Simulation summary

Hf<sub>4</sub>As<sub>8</sub>O<sub>27</sub> in P2<sub>1</sub>, No. 4
functional: r²SCAN
mean atomic volume: 15.8 Å3/atom

vacancy-ordered double perovskite cesium tellurium chloride in Fm-3m, No. 225
functional: r²SCAN
hole self-trapping energy: 0.59 eV
hole polaron level depth (ε<sub>pol</sub> − E<sub>VBM</sub>): 1.38 eV

Mo3Ni20B6 in C2/m
functional: r²SCAN
density ρ: 8.82 g cm⁻³
decomposition energy (negative if stable): 77 meV atom⁻¹
cohesive energy E<sub>c</sub>: 5.23 eV/atom
total DOS at the Fermi energy: 0.61 per eV per atom

CaGeF6 in R-3
functional: derived from HSE06, and from the study of self-trapping (r2SCAN, with the carrier's self-interaction removed)
theoretical E<sub>g</sub> − STH level depth: 4.21 eV